Calculated properties

formula; symmetry; system; theory; result
Zr2TiGeO8; Cm; N substitutional on O (N_O) (site 6 of 8), x_N = 4.17%; DFT-PBEsol; "lattice constant a 11.71 Å; lattice constant b 3.858 Å; lattice constant c 7.391 Å; mean distance from the doped site to its 3 nearest neighbours 2.096 Å; change in volume per atom 0.334 %"
ZnInAlO4; R3m; (11-20)-oriented surface, t_film = 4.9 Å; HSE03; ionization potential 6.45 eV